DFT results

MgCdZnO$_{3}$ [P3m1], -1.5% biaxial strain in the (0001) plane / B1WC / theoretical electronic band gap 1.80 eV
Sr$_{2}$Cd$_{2}$In$_{6}$O$_{12}$Te [Fmm2] / DFT-HSE06 / theoretical electronic band gap 1.92 eV
RbKZn$_{2}$F$_{6}$ [Fm$\bar{3}$m] / DFT-HSE06 / theoretical electronic band gap 6.26 eV
Sc$_{3}$Al$_{3}$PNO$_{6}$ [Cm] / r2SCAN+D3(BJ)-ATM / theoretical electronic band gap 2.30 eV